Simulation summary

Task: estimate the r2SCAN result for HfTi2Fe9 in R-3m.
Answer: on-site magnetic moment m_Hf -0.46 μ_B and on-site magnetic moment m_Ti -1.16 μ_B

Task: estimate the r2SCAN+U result for SrNiRuO6 in C2.
Answer: on-site magnetic moment m_Ni 0.04 μ_B and on-site magnetic moment m_Ru 0.95 μ_B

Task: estimate the r2SCAN result for Cr2AlTl2Se6 in C2/m.
Answer: on-site magnetic moment m_Al 0.04 μ_B and on-site magnetic moment m_Cr 2.89 μ_B

Task: estimate the r2SCAN result for InMnMgS4 in Imma.
Answer: on-site magnetic moment m_Mn 3.82 μ_B

Q: What does r2SCAN+U give for NpMnBaO5 in C2/c?
A: The on-site magnetic moment m_Mn is 3.96 μ_B and the on-site magnetic moment m_Np is 1.23 μ_B.

Task: estimate the r2SCAN+U result for Sr2FeTcO6 in I4/m.
Answer: on-site magnetic moment m_Fe 3.93 μ_B and on-site magnetic moment m_Tc -1.00 μ_B

Q: What does r2SCAN give for ZrCe3Li4Se8 in R-3m?
A: The on-site magnetic moment m_Ce is 1.05 μ_B and the on-site magnetic moment m_Zr is 0.43 μ_B.

Task: estimate the r2SCAN+U result for MnAcBaO4 in I4mm.
Answer: on-site magnetic moment m_Mn 3.53 μ_B

Task: estimate the r2SCAN result for Ti5B2As in I4/mcm.
Answer: on-site magnetic moment m_B -0.04 μ_B

Q: What does r2SCAN+U+rVV10 give for AgNiBr4 in P2/m?
A: The on-site magnetic moment m_Ag is 0.28 μ_B and the on-site magnetic moment m_Ni is 1.64 μ_B.

Task: estimate the r2SCAN result for AuBi6O12 in R-3.
Answer: on-site magnetic moment m_Au 0.06 μ_B

Task: estimate the r2SCAN result for ReCaSr2O6 in P21/c.
Answer: on-site magnetic moment m_Re 0.43 μ_B

Q: What does r2SCAN+U give for Fe6Mn2CaSr7O24 in Amm2?
A: The on-site magnetic moment m_Mn is 2.81 μ_B.

Q: What does r2SCAN+rVV10 give for Pu2KS3 in P63/mmc?
A: The on-site magnetic moment m_Pu is 4.91 μ_B.

Task: estimate the r2SCAN+rVV10 result for K3Mg2PuCl9 in C2/m.
Answer: on-site magnetic moment m_Pu 5.40 μ_B

Task: estimate the r2SCAN+rVV10 result for PuAc2Rb3Te6 in C2/m.
Answer: on-site magnetic moment m_Pu 4.99 μ_B